PBEsol on HSE06 geometries run on InGaZnO4 (P2/m), Li on Zn's site next to N on O's site, Ga and Zn ordered in rows, charge -1, spin 1/2, on the O site with 2 Ga and 2 Zn at a mean 2.03 Å, about Cs symmetry, nucleus: Ga with 4 O at 1.88 to 2.09 Å and 1 N at 1.90 Å, 1.9 Å from the atom with the most spin, mean of 2 alike (remark: the isotropic part lacks core polarization) finished: Fermi contact term for ⁶⁹Ga = -123 MHz, axial hyperfine coupling constant b of ⁶⁹Ga (with A∥ = a + 2b) = 1.21 MHz
DD-PBE0 on HSE06 geometries run on wurtzite gallium nitride, Fe at an interstitial site (Feᵢ), charge +2, spin 2, about Cs symmetry, nucleus: Ga with 4 N at 1.85 to 2.07 Å and 1 Fe at 2.40 Å, 2.4 Å from the atom with the most spin, mean of 2 alike (remark: the isotropic part lacks core polarization) finished: Fermi contact term for ⁶⁹Ga = -19.5 MHz, axial hyperfine coupling constant b of ⁶⁹Ga (with A∥ = a + 2b) = 0.97 MHz
r2SCAN on HSE06 geometries run on 3C-gallium phosphide, vacancy on the Ga sublattice (V_Ga), charge 0, spin 3/2, about Td symmetry, nucleus: Ga with 4 P at 2.36 to 2.38 Å, 2.36 Å from the atom with the most spin, mean of 12 alike (remark: the isotropic part lacks core polarization; in a test radical the isotropic part was over 25% off the all-electron value) finished: Fermi contact term for ⁶⁹Ga = -9.31 MHz, axial hyperfine coupling constant b of ⁶⁹Ga (with A∥ = a + 2b) = 1.51 MHz
DFT-HSE06 run on beta-gallium oxide, O-O pair (Oᵢ–Oᵢ), charge -1, spin 1/2, about Ci symmetry, nucleus: Ga with 5 O at 1.84 to 1.98 Å, 1.97 Å from the atom with the most spin, mean of 2 alike (remark: this charge is never the stable one; the isotropic part lacks core polarization) finished: Fermi contact term for ⁶⁹Ga = -33.6 MHz, axial hyperfine coupling constant b of ⁶⁹Ga (with A∥ = a + 2b) = -0.67 MHz
PBEsol on HSE06 geometries run on zincblende gallium arsenide (F4̄3m, cubic), Ga antisite on the As site (Ga_As), charge +1, spin 3/2, about Td symmetry, nucleus: Ga with 4 As at 2.45 to 2.47 Å, 6.21 Å from the atom with the most spin, mean of 12 alike (remark: the ground state is unsure; the isotropic part lacks core polarization) finished: Fermi contact term for ⁶⁹Ga = 11.2 MHz, axial hyperfine coupling constant b of ⁶⁹Ga (with A∥ = a + 2b) = 2.01 MHz